DFT results

We ran PBEsol on SiO2 (space group P6222) (at 9 GPa) (remark: doubtful) and found that its enthalpy relative to the P3121 structure is 102.0 meV/atom. We ran MACE-MPA-0 (machine-learned potential) on trigonal Se (space group P3221) (at 1.5 GPa) (remark: doubtful: it includes the strain energy of another functional's geometry) and found that its enthalpy relative to the P3121 structure is -0.09 meV/atom. We ran r²SCAN+D3(BJ) on BPO4 (space group P3221, #154) (pressurized to 15 GPa) (remark: doubtful: it includes the strain energy of another functional's geometry) and found that its enthalpy relative to the P3121 structure is -0.03 meV/atom. We ran r²SCAN+D3(BJ) on AlSbO4 (space group P21, #4) (pressurized to 1.5 GPa) (remark: doubtful: it includes the strain energy of another functional's geometry) and found that its enthalpy relative to the P3121 structure is 72.39 meV/atom.